| crystal | space group | system | functional | result |
|---|---|---|---|---|
| Cr3GeC | Cmcm | double counting: fixed, bands: r2scan, kelvin: 600 | r²SCAN+DMFT at 600 K with a fixed double counting, paramagnetic | DMFT-calculated electronic gap of the paramagnet 0.0 eV; maximum persistent local moment μ_loc (one Cartesian component, paramagnetic DMFT) 1.00 μ_B; largest single-axis instantaneous local moment from dynamical mean-field theory 2.22 μ_B |
| cobalt nickel palladium silicide CoNiPd4Si3 | Amm2 | - | r²SCAN | G 49 GPa; Young's modulus 135 GPa |
| Hg2AsBr | I-42d | - | r²SCAN+rVV10 | G 4 GPa; Young's modulus 12 GPa |
| sodium mercury arsenide NaHgAs | Pnma | - | r²SCAN with spin-orbit coupling | signed inversion gap at the r2SCAN level (positive if normal, negative if inverted) -0.70 eV |
| BeSiN2 (beryllium silicon nitride) | R-3m | (10-11) face | r²SCAN | ionisation energy 5.82 eV |
| scandium silicide Sc4Si3 | P-31m | - | r²SCAN | net magnetization 0.00 μ_B/atom |
| WCu3 intermetallic | Pbcm | - | r²SCAN | net magnetization 0.00 μ_B/atom |
| manganese indium oxide Mn3In5O12 | P-6m2 | - | r²SCAN | E_f -1.91 eV atom⁻¹ |
| Cu2MnGeO4 | C222 | - | r²SCAN+U | bulk modulus 75 GPa |
| LiBa4B3N6 | Im-3m | - | r²SCAN | net magnetization 0.00 μ_B/atom |
| arsenopyrite-type FeAsTe | - | - | derived from r²SCAN and from the RPA on formation and cohesion (on r²SCAN's orbitals) | ΔEf(RPA) − ΔEf(DFT) -0.17 eV atom⁻¹ |
| scandium indium nitride ScInN2 | Fd-3m | - | r²SCAN | E_f -1.02 eV atom⁻¹ |